Calculated properties

Crystal	Symmetry	Method	Plasma frequency [eV]	rms Fermi velocity ⟨v_F²⟩^(1/2) [×10⁵ m/s]	Electrical resistivity times electron MFP [×10⁻¹⁶ Ω m²]	Smallest intraband plasma frequency [eV]	Maximum plasma frequency [eV]	Resistivity–mean free path product along the best axis [×10⁻¹⁶ Ω m²]
Ba2Au6SiBi	R-3m	r²SCAN	3.12	5.99	32.1	2.45	3.41	27.2
CuIn₂Zn	#38	r²SCAN	8.75	13.8	9.10	7.91	9.49	7.80